formula; space group; system; functional; volume [Å³/atom]
Hf3Zr3GeBi2; P3; 2 + 2 superlattice; PET-MAD-S 1.6 (machine-learned potential); 22.5